At the optPBE-vdW level, Hf2LaBaO6 (P4/mmm, no. 123) shows a calculated VBM–CBM gap of 0.00 eV.
At the PBEsol+U level, TaBiSr2O6 (Fm-3m, no. 225) shows a calculated VBM–CBM gap of 2.13 eV.
According to DFT-LDA, MnCaAs (P4/nmm, no. 129) (constrained to the BaMnAs lattice) has a calculated VBM–CBM gap of 0.00 eV.
According to mTASK, HgLi2SiS2Se2 (Fmm2, no. 42) has a calculated VBM–CBM gap of 2.43 eV.
According to HSE, AuCu (Pmmn) has a calculated VBM–CBM gap of 0.00 eV.
At the DFT-LDA level, RuPd2Al3 (P4/mmm) shows a calculated VBM–CBM gap of 0.00 eV.
At the HSE level, TiTa2Mg (P4/mmm, no. 123) shows a calculated VBM–CBM gap of 0.00 eV.
According to HSE12, AgCuZnPbSe4 (I-4) (remark: doubtful) has a calculated VBM–CBM gap of 0.41 eV.
At the PBEsol+DMFT level, HfTiSi2S8 (I-4m2) shows a calculated VBM–CBM gap of 1.09 eV.
According to WC, Ru2MnAs (Fm-3m, no. 225) has a calculated VBM–CBM gap of 0.00 eV.
According to HSE, Cu2PtNb (P4/mmm, no. 123) has a calculated VBM–CBM gap of 0.00 eV.
According to LAK, TaNbN2 (Cmc21) has a calculated VBM–CBM gap of 0.00 eV.
At the r²SCAN level, Ir7Zr (Fm-3m, no. 225) shows a calculated VBM–CBM gap of 0.00 eV.
According to HSE, CuMoNbTi (F-43m, no. 216) ((001)-plane biaxial strain: -1%) has a calculated VBM–CBM gap of 0.00 eV.
According to HSE12, Ag2BC2 (I4/mmm, no. 139) has a calculated VBM–CBM gap of 0.00 eV.
According to AM05, BiRuTiLi (F-43m, no. 216) has a calculated VBM–CBM gap of 0.65 eV.
At the r²SCAN level, Ni4Mg2AsP3 (Amm2, no. 38) shows a calculated VBM–CBM gap of 0.00 eV.
At the SCAN level, Ba3As5PN8O6 (P1) shows a calculated VBM–CBM gap of 3.64 eV.
At the GGA-PBEsol level, TiSi5C6 (P3m1, no. 156) shows a calculated VBM–CBM gap of 1.06 eV.
According to HSE12s, Mn2VTa3Ti4 (Amm2, no. 38) (remark: doubtful: it relaxed to a cell whose proportions differ from the given one's by over 8%) has a calculated VBM–CBM gap of 0.00 eV.
At the HSE level, Ga3Al2P4Sb (R3m) shows a calculated VBM–CBM gap of 0.65 eV.
At the BEEF-vdW level, KSbSe2 (C2/c, no. 15) shows a calculated VBM–CBM gap of 1.41 eV.
According to r2SCAN+D4, GaAcSrO4 (I4mm, no. 107) has a calculated VBM–CBM gap of 3.93 eV.
According to HSE06+D3, HfSeHI (Cm, no. 8) has a calculated VBM–CBM gap of 2.52 eV.